First-principles data

CCSD(T)//ωB97X-D3(BJ) predicts that dissociative electron ionization of gaseous ClNO2 to a weakly bound ClNO⁺ complex plus O and 2e⁻ (remark: not checked against measurements) has a thermochemical threshold Eth(0 K) of 13.37 eV.

transition-state theory on HSE06-D3(BJ)//r²SCAN+rVV10 predicts that the reaction O-H* + Ru(EtCp)2 → O-Ru(EtCp)* + EtCpH (Ru(EtCp)2 = bis(ethylcyclopentadienyl)ruthenium) at a full inhibitor layer of (diethylamino)trimethylsilane (bound by SiMe3(NEt2) + H* → SiC3H9* + C4H11N; 2.8 per nm²) on amorphous SiO2 with 4.1 OH/nm² (1.45 nm² cell, gas at 10 Pa) (remark: not checked against measurements; from a constrained structure, not a true saddle; one patch of a glass that a learned potential made; the final products' energy is unknown; the slab has a lower form; with estimated vibrations) has a log10 of the site-normalised net rate (s⁻¹) at 150 °C, parallel reactions not considered of -66.4, a log10 of the site-normalised net rate (s⁻¹) at 250 °C, parallel reactions not considered of -54.3 and a log10 of the site-normalised net rate (s⁻¹) at 350 °C, parallel reactions not considered of -46.1.

HSE06 gives a C dangling bond (backed by three Si) near the interface of SiO2 on 4H-SiC(11-20) (0.8 Å into the 4H-SiC from interface 2, total charge 0, reaction: C• + H2 → C-H + H) (remark: one path at one site in one model; this method missed its lab check) a forward energy barrier of 0.87 eV, an energy of the transition state relative to the final state of 0.68 eV and an energy of reaction (final minus initial state) of 0.19 eV.

HSE06 gives interstitial O in a stack of orthorhombic Hf0.5Zr0.5O2 between TiN(111) electrodes with 5.6 more O per nm² (1.5 Å from the electrode's outer plane at interface 2, 6.3×10¹³ per cm²) (remark: one site in one model; the defect moves or rebonds away from this site; run without spin; only its sign was checked against measurements) an electron barrier shift (positive for an increase in effective work function) of 0.29 eV.

r²SCAN + Boltzmann transport with a constant mean free path predicts that moncheite (platinum ditelluride) (r2SCAN structure) (remark: this method missed its lab check; without dispersion, so weakly bound layers or chains may lie too far apart) has a 295 K Hall concentration (unsigned, from the mean Hall coefficient) of 0.600 ×10²² cm⁻³ and a Hall mobility per nanometre of carrier mean free path (T = 295 K) of 4.36 cm² V⁻¹ s⁻¹.

r²SCAN+rVV10 predicts that Al(NMe2)3 adsorbed on Si(100)-(2×1), with one Cl on each dimer atom (coverage 0.85 per nm², intact) (remark: the gap nearly closes, so it's sensitive to the cell and method; at best metastable, as a reacted form is lower in r2SCAN+rVV10) has a deformation energy of the surface of 0.00 eV, a deformation energy of the adsorbate of 0.01 eV, an interaction energy of the deformed adsorbate and surface of -0.56 eV and a ΔEc,nl on adsorption (nonlocal dispersion term) of -0.42 eV.

scalar-relativistic MP2 predicts that the isolated neutral K–Kr diatomic system (lowest electronic state found, relative to the separate atoms) (remark: not checked against measurements) has an interatomic potential at 1.5 Å of 27.73 eV, an interatomic potential at 1.6 Å of 20.41 eV, an interatomic potential at 1.8 Å of 10.92 eV, an interatomic potential at 2 Å of 5.697 eV, an interatomic potential at 2.2 Å of 2.916 eV and an interatomic potential at 2.4 Å of 1.476 eV.

r²SCAN+rVV10 gives an α-PbO2-type TiO2 supercell (8 formula units) containing 2 Sn on the Ti sublattice (one quasi-random cell, stress-free, space group Pc) (remark: not checked against measurements; the α-PbO2-type cell's phonons weren't tested) a shortest lattice parameter of 4.594 Å, a second-longest unit-cell edge of 4.958 Å, a maximum lattice parameter of 5.582 Å, a cell volume per formula unit of 31.78 Å³ and a max. displacement from ideal site of 0.11 Å.

HSE06 predicts that a-In-Ga-O (In:Ga = 1:2) containing an F_i defect (at a site where it rests at charge -1 as a fluoride ion, with F bonded to Ga at 1.87 Å, Fermi level at the conduction band minimum, against ½F2) (remark: a learned potential made the glass; not checked against measurements; one site in one model) has a formation energy at charge -1 of -3.13 eV.

r2SCAN predicts that wurtzite-type AlN with zinc substituted on 16.7% and silicon on 16.7% of the cation sites ((0001) film at -1% biaxial strain, one quasi-random Al32Zn8Si8N48 cell) (remark: the same calculation in r2SCAN+rVV10 missed its lab check) has a high-frequency dielectric constant perpendicular to the c axis of 4.43 and an out-of-plane optical dielectric constant (parallel to c) of 4.65.

CCSD(T)//ωB97X-D3(BJ) predicts that the gas-phase dissociative electron attachment e⁻ + GeH3(iBu) → GeH2(iBu) + H⁻ (remark: not checked against measurements) has a thermochemical threshold Eth(0 K) of 2.88 eV.

r²SCAN ΔSCF on r²SCAN+rVV10 geometries gives an O atom (bonded to C and Al, and to Ti of the surface) of intact adsorbed AlMe2(OiPr) on bare (100) face of TiN (coverage 0.86 per nm²) (remark: not checked against measurements) an initial-state part of the O 1s shift (relative to O bonded to C and Al in gaseous AlMe2(OiPr), after adding the adsorbate-free surface's work function) of 0.35 eV.

RPBE//r²SCAN+rVV10 gives the reaction O-Ta(NMe2)4* + H2O → O-Ta(NMe2)3(OH)* + HNMe2 (co-reactant's ligand exchange; following O-H* + Ta(NMe2)5 → O-Ta(NMe2)4* + HNMe2; the grafted Ta is bonded to two O of the surface) on amorphous InGaZnO4 with 6.9 OH/nm² (1.16 nm² cell) (remark: r2SCAN+rVV10 missed its lab check on barriers; a higher saddle may lie on the way; a lower path may exist; one patch of a glass that a learned potential made; the barrier may be largely the molecule's release from another site) an activation barrier from the adsorbed state of 1.34 eV, a transition-state energy relative to the separated reactants of 1.13 eV and an Ea,rev (from adsorbed products) of 2.24 eV.

r2SCAN gives a Ga atom (bonded to 5 O at 1.88 to 2.00 Å) in amorphous Ga2O3 (defect-free, quenched sample 4) (remark: such values missed their lab check; a learned potential made the glass) a ⁷¹Ga quadrupolar coupling constant C_Q of 17.1 MHz and a η (EFG) of 0.44.

non-spin-polarized r²SCAN+rVV10//rev-vdW-DF2 in VASP gives splitting of CH2NH2* into CHNH2* and H* on the RhAl(110) facet (remark: the same calculation in rev-vdW-DF2 missed its lab check; these minima needn't be the lowest) a forward reaction barrier relative to the local minimum directly before the TS of 0.565 eV and a reverse barrier height measured from the first local minimum past the saddle point of 0.425 eV.

r²SCAN with semicore states predicts that a Zn atom (bonded to 4 O at 1.90 to 2.00 Å) in amorphous multicomponent oxide with In, Ga and Zn cations in a mole ratio of 3:1:2 (defect-free, quenched sample 1) (remark: such values missed their lab check; a learned potential made the glass) has a zinc-67 quadrupolar coupling C_Q of -20.9 MHz.

CCSD(T)//PBE0-D3(BJ) predicts that the gas-phase reaction PCl2(NiPr2) → PCl2 + NiPr2 (remark: not checked against measurements) has an enthalpy of bond dissociation at 298 K of 301.4 kJ/mol.

ωB97M-V/SMD//B3LYP-D4 with no outer waters and a literature proton hydration energy predicts that the ionization of [Ir(OH)4(H2O)2] in water to its conjugate base [Ir(OH)5(H2O)]⁻ and H⁺ (remark: this method missed its lab check; the method's mean absolute error on like measurements is 4.1 log units) has a pK_a at 25 °C of 4.1 and a ΔrG° at 25 °C of 23.4 kJ/mol.

scalar-relativistic ωB97M-V gives the isolated neutral Ni–Br diatomic system (lowest electronic state found, relative to the separate atoms) (remark: not checked against measurements) an interatomic potential at 1.2 Å of 37.30 eV, an interatomic potential at 1.3 Å of 22.36 eV, an interatomic potential at 1.4 Å of 12.80 eV, an interatomic potential at 1.5 Å of 6.625 eV, an interatomic potential at 1.6 Å of 2.636 eV and an interatomic potential at 1.8 Å of -1.549 eV.

PBEsol gives B substituting for Si at the (103)[010] symmetric tilt grain boundary in C11b MoSi2 (one solute atom per 0.99 nm²) (remark: not checked against measurements) a solute binding energy at the most stable site relative to a substitutional site in bulk MoSi2, negative if bound of -0.38 eV.

r²SCAN+rVV10 predicts that the 6-cation-layer CeO2(100) slab (fluorite, Fm-3m) in vacuum (with 2 H2O taken up on each face per 29 Å² cell) (remark: not checked against measurements) has a mean bond length in cation plane 1 from each surface, averaged over both sides of 2.356 Å, a mean bond length in cation plane 2 from each surface, averaged over both sides of 2.347 Å and a mean bond length in cation plane 3 from each surface, averaged over both sides of 2.350 Å.

r2SCAN predicts that sulfur at a substitutional silicon site at the extrinsic stacking fault on the (111) plane in cubic carborundum (SiC) in F-43m (charge 0) has a QTAIM charge of S in the site adjacent to the fault plane of 0.27 e, a shortest interatomic distance from S at the site adjacent to the fault plane (closest site) of 1.81 Å, a Q_Bader(S), far from the fault of 0.13 e, a dNN(S) far from the fault of 1.801 Å and a relaxation volume Ω_rel in the bulk-like region distant from the fault of 1.7 Å³.

optB88-vdW//r²SCAN+rVV10 predicts that the reaction [C2H3O2]* + Hf(NEtMe)4 → NEtMe* + [C2H3O2]Hf(NEtMe)3 (Hf(NEtMe)4 = tetrakis(ethylmethylamido)hafnium) at a full inhibitor layer of acetic acid (bound by AcOH + NH2* → C2H3O2* + NH3; 4.3 per nm²) on amorphous Si3N4, surface groups: 4.3 NH2/nm² + 4.3 NH/nm² (1.16 nm² cell) (remark: not checked against measurements; its edge-sharing tetrahedra may be unusually reactive; one patch of a glass that a learned potential made; the slab has a lower form) has an adsorbed-product state energy with respect to the isolated reactants of -1.64 eV and a reaction energy between isolated reactants and isolated products of -0.65 eV.

r²SCAN+rVV10 gives Ag single atom on defective free-standing graphene with one C vacancy (at its deepest site) an absolute out-of-plane displacement from the sheet mid-plane of 1.69 Å, an electrons lost by Ag according to Bader charge analysis of 0.47 e, a Hirshfeld magnetic moment of Ag of 0.15 Bohr magnetons, a total magnetic moment of 1 Bohr magnetons and a shortest Ag–C distance d_min of 2.17 Å.

DD-RSH-CAM predicts that a titanium interstitial defect (Ti_{i}) in polar orthorhombic hafnium(IV) oxide in Pca2_1 (remark: a lower state may be missing; this method missed its lab check on levels) has a PL band width W(300 K) for electron capture by the +4 state of 0.75 eV.

ωB97M(2)//PBE0-D3(BJ) predicts that the gas-phase reaction Mo(iPrCp)2H2 → Mo(iPrCp)H2 + iPrCp (remark: not checked against measurements; far from the other functionals; a ground state's spin is unsure) has an enthalpy of bond dissociation at 298 K of 545.2 kJ/mol.

r2SCAN gives Mn substituting for Ir at the Σ3 (112)[1-10] symmetric tilt grain boundary in CsCl-type IrAl (one solute atom per 0.88 nm²) (remark: not checked against measurements) a solute binding energy at the most stable site relative to a substitutional site in bulk IrAl, negative if bound of 0.08 eV.

r2SCAN predicts that an added Ru atom in a-Si3N4 (mean over cells' lowest sites) (remark: not checked against measurements; a learned potential made the glass; the guest binds to a flaw of the glass in some cells) has a charge-state transition level (2+/+) referenced to the VBM of 0.55 eV, a charge-state transition level (+/0) referenced to the VBM of 1.18 eV and a charge-state transition level (0/-) referenced to the VBM of 1.87 eV.

scalar-relativistic LDA predicts that the isolated neutral Xe–Ir diatomic system (lowest electronic state found, relative to the separate atoms) (remark: not checked against measurements) has an interatomic potential at 0.9 Å of 521.3 eV, an interatomic potential at 1 Å of 329.6 eV and an interatomic potential at 1.1 Å of 209.9 eV.

PBEsol predicts that NiB in Cmcm (r2SCAN structure, axes a < c < b) has a ρ₀λ product along a (constant mean free path approximation) of 14.9 ×10⁻¹⁶ Ω m², a ρ₀λ product along b (constant mean free path approximation) of 11.0 ×10⁻¹⁶ Ω m², a ρ₀λ product along c (constant mean free path approximation) of 8.71 ×10⁻¹⁶ Ω m² and a resistivity scaling figure of merit ρλ (constant-λ approximation, from orientation-averaged σ) of 11.0 ×10⁻¹⁶ Ω m².

r²SCAN+rVV10 gives B2H6 adsorbed on the bare (110) facet of Ta (coverage 0.81 per nm², reacted: split into 2 × BH2 (on Ta) and 2 × H (on Ta), 4 B-H bonds opened) a total Bader charge of the atoms originally in the adsorbate of -2.89 e and a work function change upon adsorption of -0.05 eV.

PBE0-D3(BJ)/SMD//B3LYP-D4 predicts that the aqueous reaction H3PO4 + Sc(OH)2(NHSc(OH)2(H2O))(H2O) → Sc(OH)2(OP(O)(OH)2)(H2O) + Sc(OH)2(NH2)(H2O) (undissociated molecules at 1 mol/L in pure water, no explicit solvent) (remark: checked against only a few measurements) has a Gibbs free energy of reaction at 25 °C of -103.3 kJ/mol.